DFT results

Crystal; Symmetry; Theory; Remark; Heat of formation [eV per atom]
rhombohedral Al3 As4 Ga2 Sb1; R3m; LDA; doubtful: it includes the strain energy of another functional's geometry; -0.31
MoRh3; Pm-3m; PBEsol+SOC; doubtful: it includes the strain energy of another functional's geometry; -0.20
orthorhombic F12 Mg1 Ni3 Rb4; Cmmm; PBE+U; -; -2.86
rhombohedral Ga1 Ge1 S4 Sc1; R3m; r2SCAN; doubtful: it includes the strain energy of another functional's geometry; -1.03
tetragonal La1 Lu1 O8 V2; I-4m2; PBEsol; -; -3.10
trigonal Hg1 Mg1 Se1 Te1; P3m1; LDA; doubtful: it includes the strain energy of another functional's geometry; -0.52
monoclinic Ge1 O8 Si1 Sn2; C2/m; vdW-DF-C09; -; -2.02
hexagonal Au1 C1 N1 S1; P63mc; PBEsol; -; 0.45